Computed values

* Sr2RhIrSi2 in P-4m2: r2SCAN+rVV10 main component V_zz of the EFG tensor at Si -0.70 ×10²¹ V/m², electric field gradient asymmetry η at the silicon nucleus 0.56
* LaAu3Al2 in Cmcm: r2SCAN incompressibility 96 GPa
* Li3ZrV2Se6 in C2/m: r2SCAN E_form -1.34 eV per atom
* ZrSeS in Pmn21: r2SCAN+rVV10 E_form -1.67 eV per atom
* Ge2SbSe3 in P2_1/m: r2SCAN+rVV10 mean net atomic charge of Ge from Bader analysis 0.59 e, mean net atomic charge of Sb from Bader analysis 0.58 e, mean net atomic charge of Se from Bader analysis -0.59 e
* CuSe in Cmcm: r2SCAN+rVV10 nearest-neighbour Cu–Se distance 2.29 Å
* SrY2S4 in Pnma: r2SCAN shear elastic modulus 34.1 GPa, Young's modulus of elasticity 86.7 GPa, Poisson ratio (ν) 0.27, density ρ 3.79 g/cm^3, bulk modulus B 62.3 GPa, elastic anisotropy index Aᵁ 0.22 [measured: density = 3.82 g/cm³ (orthorhombic, X-ray density)]
* MnHfTiO6 in P4_2nm: r2SCAN+U theoretical band gap 1.41 eV